Simulation summary

Pb3SSe2 (C2/m), +3.6% biaxial strain in the (001) plane; r2SCAN; strain energy per atom: 16.50 meV atom⁻¹; direction-averaged in-plane stress σip (positive for tension): 2.516 GPa
LaOBiS2, free-standing 2D crystal, +0.8% biaxial strain in its plane; PBE; strain energy per atom: 1.192 meV atom⁻¹; mean normal membrane stress (tension positive): 1.678 N/m
AlBNP (P-6m2), -2.4% biaxial strain in the (0001) plane; PET-OMat-S+D3(BJ) (machine-learned potential); strain energy per atom: 33.39 meV atom⁻¹; direction-averaged in-plane stress σip (positive for tension): -16.55 GPa
CdZnF4 (Cmmm), -3% uniaxial strain along [100], other dimensions held; PBEsol; strain energy per atom: 8.210 meV atom⁻¹; tension-positive uniaxial stress: -5.982 GPa
GeSi5N8 (Pm), -0.75% uniaxial strain along [001]; PET-MAD-S 1.6 (machine-learned potential); strain energy per atom: 0.535 meV atom⁻¹; tension-positive uniaxial stress: -2.158 GPa
Mg14CuCoO16 (P4/mmm), -4.5% biaxial strain in the (001) plane, other dimensions held; PET-OMat-S (machine-learned potential); strain energy per atom: 48.31 meV atom⁻¹; direction-averaged in-plane stress σip (positive for tension): -20.47 GPa
WS3 (Pm-3m), -2.4% biaxial strain in the (111) plane; optB88-vdW (remark: doubtful); strain energy per atom: 10.55 meV atom⁻¹
Ti3Ni3Al2 (Pm), +2% biaxial strain in the (001) plane, other dimensions held; MEAM (force field); strain energy per atom: 10.55 meV atom⁻¹; direction-averaged in-plane stress σip (positive for tension): 5.832 GPa
wurtzite SiC, +1% biaxial strain in the (0001) plane, other dimensions held; GFN1-xTB (tight binding); strain energy per atom: 3.575 meV atom⁻¹; direction-averaged in-plane stress σip (positive for tension): 4.958 GPa
PbSnSSe (P4/mmm), -1% uniaxial strain along [110]; PET-OMat-S (machine-learned potential); strain energy per atom: 1.077 meV atom⁻¹; tension-positive uniaxial stress: -1.256 GPa
MgCdS2 (P3m1), -2% uniaxial strain along [11-20]; PBEsol; strain energy per atom: 1.575 meV atom⁻¹; tension-positive uniaxial stress: -1.014 GPa
PtPd3SiGe3 (Pm), -2% biaxial strain in the (001) plane; PET-MAD-S 1.6 (machine-learned potential); strain energy per atom: 7.845 meV atom⁻¹; direction-averaged in-plane stress σip (positive for tension): -3.987 GPa
Fe2RuPd2Ni3 (Pmm2), -0.75% biaxial strain in the (010) plane; PET-OMat-S (machine-learned potential); strain energy per atom: 1.154 meV atom⁻¹; direction-averaged in-plane stress σip (positive for tension): -1.891 GPa
ZrNbN2 (I4_1/amd), +3% biaxial strain in the (001) plane; PBE (remark: doubtful: it includes the strain energy of another functional's geometry); strain energy per atom: -1.647 meV atom⁻¹
GeSe, free-standing 2D crystal, +3% biaxial strain in its plane; SevenNet-0 (machine-learned potential); strain energy per atom: 8.924 meV atom⁻¹; mean normal membrane stress (tension positive): 1.009 N/m
OsAl2 (I4/mmm), +1.6% biaxial strain in the (001) plane; PBE; strain energy per atom: 8.089 meV atom⁻¹; direction-averaged in-plane stress σip (positive for tension): 5.653 GPa
In3P2As (I-4m2), +1.6% biaxial strain in the (100) plane, other dimensions held; GFN1-xTB (tight binding); strain energy per atom: 5.867 meV atom⁻¹; direction-averaged in-plane stress σip (positive for tension): 2.104 GPa
CrNbO4 (I-4m2), +2% biaxial strain in the (001) plane; PET-OMat-S (machine-learned potential); strain energy per atom: 10.30 meV atom⁻¹; direction-averaged in-plane stress σip (positive for tension): 6.496 GPa
ilmenite NiTiO3 (R-3), -2.4% biaxial strain in the (0001) plane; PET-OMat-S (machine-learned potential); strain energy per atom: 14.24 meV atom⁻¹; direction-averaged in-plane stress σip (positive for tension): -9.480 GPa
FeNiSi2 (Pmn2_1), -4.5% biaxial strain in the (001) plane, other dimensions held; PET-OMat-S (machine-learned potential); strain energy per atom: 71.42 meV atom⁻¹; direction-averaged in-plane stress σip (positive for tension): -23.75 GPa
Ni6MoSi6 (P6/mmm), +2.4% biaxial strain in the (0001) plane; GFN1-xTB (tight binding); strain energy per atom: 5.478 meV atom⁻¹; direction-averaged in-plane stress σip (positive for tension): 2.376 GPa
orthorhombic V2O5 (Pmmn), -0.5% biaxial strain in the (100) plane; PET-OMat-S (machine-learned potential) (remark: doubtful: it relaxed to a cell whose proportions differ from the given one's by over 8%); strain energy per atom: 0.215 meV atom⁻¹; direction-averaged in-plane stress σip (positive for tension): -0.462 GPa
10H-ZnS, +1% biaxial strain in the (0001) plane; Stillinger-Weber (force field); strain energy per atom: 1.173 meV atom⁻¹; direction-averaged in-plane stress σip (positive for tension): 0.895 GPa
GeSi4C7 (P-6), +2.25% shear strain between [11-20] and [1-100]; PET-MAD-S 1.6+D3(BJ) (machine-learned potential); strain energy per atom: 3.999 meV atom⁻¹; shearing stress: 4.090 GPa